Calculated properties

YCuSi (Pmmm), neutral Cu vacancy, 24-atom cell by PBEsol → mean outward shift of the defect site's first shell of neighbours -0.001 Å, largest shift of a host atom 0.052 Å
CaPd4Al6 intermetallic (P-6m2), neutral vacancy on the Al sublattice (11-fold site), 33-atom cell by r2SCAN → mean outward shift of the defect site's first shell of neighbours -0.013 Å, largest shift of a host atom 0.186 Å
Sn6Ge7Si3 (Pm), neutral Sn-on-Ge antisite (site 2 of 7), 32-atom cell by r2SCAN → mean outward shift of the defect site's first shell of neighbours 0.108 Å, largest shift of a host atom 0.139 Å
calcium palladium germanide (Ca2Pd6Ge3) (P31m), neutral Pd-on-Ge antisite, 33-atom cell by r2SCAN → mean outward shift of the defect site's first shell of neighbours 0.112 Å, largest shift of a host atom 0.605 Å
indium gallium aluminum oxide (In2GaAlO6) (P1), neutral vacancy on the O sublattice (next to 2 Al and 1 In), 30-atom cell by r2SCAN → mean outward shift of the defect site's first shell of neighbours -0.010 Å, largest shift of a host atom 0.534 Å
Pt8Au intermetallic (I4/mmm), neutral vacancy on the Pt sublattice (next to 1 Au and 11 Pt), 27-atom cell by r2SCAN → mean outward shift of the defect site's first shell of neighbours -0.065 Å, largest shift of a host atom 0.103 Å
V15Rh (Pm-3m), neutral V vacancy (site 1 of 4), 32-atom cell by r2SCAN → mean outward shift of the defect site's first shell of neighbours -0.188 Å, largest shift of a host atom 0.188 Å
magnesium yttrium hafnium oxide (MgY2HfO6) (R3), neutral vacancy on the Y sublattice (site 2 of 2), 40-atom cell by r2SCAN → mean outward shift of the defect site's first shell of neighbours 0.261 Å, largest shift of a host atom 0.283 Å
scandium vanadium chromium oxide (ScVCr2O6) (R3), neutral Sc-on-vanadium antisite, 40-atom cell by r2SCAN → mean outward shift of the defect site's first shell of neighbours 0.061 Å, largest shift of a host atom 0.094 Å
lanthanum aluminum selenide (La5AlSe8) (I-4), neutral vacancy on the La sublattice (site 1 of 2), 28-atom cell by PBEsol → mean outward shift of the defect site's first shell of neighbours 0.161 Å, largest shift of a host atom 0.877 Å
Y2Au3Al4Sn intermetallic (P-4m2), neutral Al-on-Y antisite, 40-atom cell by r2SCAN → mean outward shift of the defect site's first shell of neighbours -0.001 Å, largest shift of a host atom 0.111 Å
CdHg2S3 (C2), neutral S vacancy (3-fold site), 24-atom cell by r²SCAN+D3(BJ) → mean outward shift of the defect site's first shell of neighbours -0.126 Å, largest shift of a host atom 0.795 Å
strontium magnesium indium germanide (SrMg2InGe) (I4mm), neutral vacancy on the Sr sublattice, 25-atom cell by r2SCAN → mean outward shift of the defect site's first shell of neighbours -0.027 Å, largest shift of a host atom 0.103 Å
GeSi2C2Sn (P1), neutral Sn-on-Ge antisite, 24-atom cell by r2SCAN → mean outward shift of the defect site's first shell of neighbours 0.118 Å, largest shift of a host atom 0.156 Å
Sb6S2Se3Te4 (P1), neutral Sb-on-S antisite (site 1 of 2), 30-atom cell by rev-vdW-DF2 → mean outward shift of the defect site's first shell of neighbours 0.068 Å, largest shift of a host atom 0.260 Å
Ni3InSnSe2 (R-3m), neutral Sn-on-In antisite, 28-atom cell by r2SCAN → mean outward shift of the defect site's first shell of neighbours -0.030 Å, largest shift of a host atom 0.035 Å
LaSc3Al8 (P3m1), neutral Sc vacancy (next to 12 Al, 1 La and 3 Sc), 36-atom cell by r2SCAN → mean outward shift of the defect site's first shell of neighbours 0.004 Å, largest shift of a host atom 0.198 Å
hafnium titanium oxide (HfTi2O6) (P1), neutral vacancy on the O sublattice (site 1 of 6), 36-atom cell by HSE06 → mean outward shift of the defect site's first shell of neighbours 0.576 Å, largest shift of a host atom 1.107 Å
Na2AcYSe4 (P2/m), neutral Ac-on-Y antisite, 32-atom cell by r2SCAN → mean outward shift of the defect site's first shell of neighbours 0.165 Å, largest shift of a host atom 0.193 Å
Rb2CaMgBi2 intermetallic (P-4m2), neutral Rb-on-Ca antisite, 24-atom cell by r2SCAN → mean outward shift of the defect site's first shell of neighbours 0.206 Å, largest shift of a host atom 0.210 Å
CaFeOSe (Pnma), neutral Fe vacancy, 32-atom cell by r2SCAN → mean outward shift of the defect site's first shell of neighbours 0.274 Å, largest shift of a host atom 0.364 Å
Ru3Co5 intermetallic (Cmm2), neutral vacancy on the Co sublattice (next to 6 Co and 6 Ru), 32-atom cell by r2SCAN → mean outward shift of the defect site's first shell of neighbours -0.026 Å, largest shift of a host atom 0.077 Å
Cs3PS3 (R3m), neutral vacancy on the S sublattice, 28-atom cell by HSE06 → mean outward shift of the defect site's first shell of neighbours -0.197 Å, largest shift of a host atom 0.288 Å
titanium telluride (Ti5Te4) (I4/m), neutral vacancy on the Te sublattice, 27-atom cell by r2SCAN → mean outward shift of the defect site's first shell of neighbours 0.019 Å, largest shift of a host atom 0.142 Å
hafnium tungsten titanium oxide (HfW2TiO8) (Imm2), neutral Hf-on-W antisite (site 1 of 2), 36-atom cell by r2SCAN → mean outward shift of the defect site's first shell of neighbours 0.095 Å, largest shift of a host atom 0.212 Å
manganese aluminum boride (Mn3Al2B2) (Cmmm), neutral vacancy on the Mn sublattice (6-fold site), 35-atom cell by PBEsol → mean outward shift of the defect site's first shell of neighbours -0.059 Å, largest shift of a host atom 0.086 Å
Ti3Pd4 intermetallic (R-3), neutral vacancy on the Ti sublattice, 28-atom cell by r2SCAN → mean outward shift of the defect site's first shell of neighbours -0.084 Å, largest shift of a host atom 0.781 Å
Ga3In4As2Sb5 (P1), neutral vacancy on the In sublattice (site 2 of 4), 28-atom cell by PBEsol → mean outward shift of the defect site's first shell of neighbours -0.489 Å, largest shift of a host atom 2.808 Å
ZrAgZn2 intermetallic (P4/mmm), neutral Zn-on-Zr antisite, 32-atom cell by r2SCAN → mean outward shift of the defect site's first shell of neighbours -0.030 Å, largest shift of a host atom 0.108 Å
scandium telluride (Sc3Te4) (Pbam), neutral vacancy on the Sc sublattice (site 2 of 2), 28-atom cell by r2SCAN → mean outward shift of the defect site's first shell of neighbours 0.019 Å, largest shift of a host atom 0.204 Å
ThRhSb (F-43m), neutral Rh vacancy, 24-atom cell by r2SCAN → mean outward shift of the defect site's first shell of neighbours -0.021 Å, largest shift of a host atom 0.093 Å
gallium aluminum arsenide (Ga4Al3As7) (C2), neutral vacancy on the Al sublattice (site 1 of 2), 28-atom cell by PBEsol → mean outward shift of the defect site's first shell of neighbours -0.292 Å, largest shift of a host atom 0.348 Å